Computed values

Task: estimate the RPBE ΔSCF on r²SCAN+rVV10 geometries result for a surface Ru atom (bonded to 9 Ru, and to 2 C of the adsorbate; 0.1 Å above the adsorbate-free surface's top heavy atom; one of 2 alike) beside the adsorbed product of the step Ru(EtCp)2 → Ru(EtCp)* + EtCp* on bare Ru(0001) (coverage 0.99 per nm²) (remark: its lab check passed, but had no case like this; the product may have lower forms).
Answer: binding energy of the Ru 3d5/2 photoemission line (zero at the Fermi level, calibrated using one measured line) 279.70 eV and Ru 3d5/2 relative binding energy (substrate line set to zero) -0.30 eV